1. MnCrAlB2 (C2/m): WC calculated band gap 0.00 eV
2. orthorhombic InGa3NP2As (Pmm2), (001) in-plane biaxial strain of +3%: PBEsol volume 19.8 Å³ per atom